Computed values

| compound | space group | case | functional | remark | vacuum work function [eV] |
|---|---|---|---|---|---|
| Sc₄RhGa₃ | - | (110)-oriented film, thickness ≈ 9 Å, In substituted for the outermost Ga | DFT (PBEsol) | - | 4.23 |
| tetragonal BaCoRhGe₂ (100) surface | I-4m2, No. 119 | d_slab = 8.1 Å | DFT (PBEsol) | - | 3.55 |
| orthorhombic CaAg₂Ga (100) surface | Pnma, No. 62 | d_slab = 7.7 Å | r2SCAN meta-GGA | - | 2.89 |
| CaRuCoAs2 | I-4m2 | (100) surface, 5.9 Å film | HSE06 hybrid DFT | doubtful: the cell's symmetry or starting geometry may have kept it from a lower structure | 3.98 |
| Ti4Ir2Co | R-3m | (0001) surface, 13.8 Å film | DFT (PBEsol) | - | 3.05 |
| tetragonal Ti₅InBi₂ (100) surface | I4/mcm, No. 140 | d_slab = 10.6 Å | r2SCAN+SOC | - | 4.14 |
| B2 uranium antimonide (110) surface | - | d_slab = 10.4 Å | rVV10 | - | 4.01 |
| orthorhombic HfTi₂N₂ (100) surface | Immm, No. 71 | d_slab = 4.6 Å | r2SCAN+D3(BJ)-ATM+SOC | - | 3.26 |
| Co3Ga | - | (100) film, about 7 Å thick, with Al for the outermost Ga | HSE06 hybrid DFT | - | 4.18 |
| orthorhombic WRhPt (110) surface | Imm2, No. 44 | d_slab = 8.9 Å | TM | - | 5.17 |
| tetragonal TiCoGe₂ (100) surface | P4/nmm, No. 129 | d_slab = 7.4 Å | r2SCAN+rVV10 | - | 4.48 |
| tetragonal MnCo₅Ga₂ (100) surface | I4/mmm, No. 139 | d_slab = 10.0 Å | HISS | doubtful | 4.40 |
| trigonal Mg₇Pd₂Ag (11-20) surface | P3m1, No. 156 | d_slab = 9.2 Å | HSE06 hybrid DFT | - | 3.53 |
| Pt2PdNi3 | P3m1 | (11-20) surface, 5.3 Å film | WC | - | 4.86 |
| hexagonal Pt₃Al₂ (10-11) surface | P6₃/mmc, No. 194 | d_slab = 8.8 Å | vdW-DF2 | - | 5.09 |
| tetragonal Ti₄AuIn₃ (110) surface | P4/mmm, No. 123 | d_slab = 10.4 Å | HSE06 hybrid DFT | - | 4.12 |